Computed values

uncovered (111) face of copper, surface Cu atom (bonded to 9 Cu, and to O of the adsorbate; 0.1 Å above the adsorbate-free surface's top heavy atom) beside intact adsorbed MeCHO, 1.14 nm⁻² coverage | RPBE ΔSCF on r2SCAN+rVV10 geometries | core-level Cu 2p3/2 binding energy (from the Fermi level, calibrated to one measured line): 932.45 eV | core-level Cu 2p3/2 binding-energy shift (relative to the substrate's own line): -0.36 eV